Simulation summary

We ran r²SCAN on FeIr2 in P-3m1 (remark: the magnetic order is undecided) and found that its magnetic moment is 0.0 μB/atom.
We ran r²SCAN on CrSi3 (chromium silicide) in #70 and found that its formation energy is -0.1 eV/atom.
When CuTiS2 (copper titanium sulfide) in #194 is calculated with r²SCAN+rVV10, the density is 4.77 g/cm³, the energy above competing phases is 227 meV/atom, the cohesive energy is 4.78 eV/atom and the states at Fermi level is 0.07 per eV per atom.
We ran r²SCAN+U+rVV10 on BiCo2GaO5 (bismuth cobalt gallium oxide) in #61 and found that its magnetic moment is 0.0 μB/atom.
When TiMo6Te6 (titanium molybdenum telluride) in #12 is calculated with r²SCAN+rVV10, the magnetic moment is 0.0 μB/atom.
When SrMnF6 in R-3 is calculated with r²SCAN, the bulk modulus is 55 GPa.
When BaB3C2N(011) in #51 is calculated with r²SCAN, the work function is 2.4 eV.
When the Cs-Rb-Au compound CsRb3Au4 in #166 is calculated with r²SCAN, the volume is 36 Å³/atom.
We ran HSE06 on La3NiAlSe7 (lanthanum nickel aluminum selenide) in #173 and found that its theoretical band gap is 2.4 eV.
We ran r²SCAN on TiRu2 in Cm and found that its magnetic moment is 0.0 μB/atom.
When K3Na(SeS)(CO3) in P1 is calculated with HSE06, the theoretical band gap is 2.8 eV.
We ran r²SCAN on CuMgAuO2 (copper magnesium gold oxide) in #25 (remark: the magnetic order is undecided) and found that its magnetic moment is 0.0 μB/atom.
When Ba6Si in P21/m is calculated with r²SCAN, the formation energy is -0.2 eV/atom.
We ran r²SCAN+rVV10 on BeNiHfS4 (beryllium nickel hafnium sulfide) in #156 and found that its formation energy is -1.2 eV/atom.
When the Co-Ni compound Co2Ni3 in #139 is calculated with r²SCAN, the density is 9.22 g/cm³, the energy above competing phases is 8 meV/atom, the cohesive energy is 4.69 eV/atom and the states at Fermi level is 0.73 per eV per atom. Experimentally, Co0.4Ni0.6 (alloy, Fm-3m) has a density of 9 g/cm³ (film, electrodeposited).
When the (102) surface plane of Cr-Co-Al compound CrCoAl2 in #123 is calculated with r²SCAN, the work function is 4.7 eV.